DFT results

HSE06 + spin-orbit coupling run on RbAlAs2O7 (P-1), electrons finished: S (900 K, doping 1e+18 cm⁻³) = -542 μV/K, S (900 K, doping 1e+19 cm⁻³) = -346 μV/K, S (900 K, doping 1e+20 cm⁻³) = -163 μV/K
r2SCAN + spin-orbit coupling run on trigonal lithium hexahydroxoplatinate(IV) (Li2Pt(OH)6) (P-3), electron transport finished: S (900 K, doping 1e+18 cm⁻³) = -808 μV/K, S (900 K, doping 1e+19 cm⁻³) = -610 μV/K, S (900 K, doping 1e+20 cm⁻³) = -412 μV/K, S (900 K, doping 1e+21 cm⁻³) = -221 μV/K
HSE06 + spin-orbit coupling run on orthorhombic Na2Mg2FeH8 (Pbam), electron transport finished: S (900 K, doping 1e+18 cm⁻³) = -723 μV/K, S (900 K, doping 1e+19 cm⁻³) = -525 μV/K, S (900 K, doping 1e+20 cm⁻³) = -330 μV/K, S (900 K, doping 1e+21 cm⁻³) = -152 μV/K
r2SCAN + spin-orbit coupling run on Ta2CrB2 (P4/mbm), holes (remark: The undoped crystal's own electrons and holes change the coefficient by 10 μV/K or more up to 10²¹ per cm³ at 300 K, up to 10²¹ at 600 K and up to 10²¹ at 900 K, and the second set's often at heavier doping and lower temperature too. Those values hang on the overlap, and on giving electrons and holes the same relaxation time. r2SCAN can close a real gap) finished: S (900 K, doping 1e+18 cm⁻³) = 2 μV/K, S (900 K, doping 1e+19 cm⁻³) = 2 μV/K, S (900 K, doping 1e+20 cm⁻³) = 4 μV/K, S (900 K, doping 1e+21 cm⁻³) = 17 μV/K